Computed values

crystal; symmetry; case; method; remark; result
FeGaBSe4; I-4; neutral Ga vacancy, Ga-rich; r²SCAN; -; formation energy E_f 2.41 eV
K4HgMo3O12; C2/c; -; r²SCAN; -; V/N 18.0 Å3/atom
Cd10P2O4S9F4; P1; -; r2SCAN+rVV10; -; "modulus of rigidity 16 GPa; Young's modulus E 43 GPa"
(11-2)-oriented LiCa7Mg16F48 surface; P1; -; r²SCAN; may be polar; surface formation energy 0.66 J/m²
(211)-oriented Ca23HfSn4O32 surface; Amm2; -; r²SCAN; perhaps lowered by a distortion; surface formation energy 1.01 J/m²
Fe3Rh2Al; P4/mmm; elements: metals; r²SCAN; -; lowest antisite pair formation energy 0.62 eV
Ba2FeTiO6; I4/mmm; ion: H, by: interstitial, directions: 3; r2SCAN (on a learned potential's structures, which DFT didn't relax again where its forces were small, with any size correction from that potential's own relaxations); here with no correction for the supercell's size; activation barrier for interstitial hydrogen migration in three dimensions 0.52 eV
(11-23)-oriented LN-type ZnSnO3 surface; -; -; r²SCAN; may be polar; surface formation energy 1.73 J/m²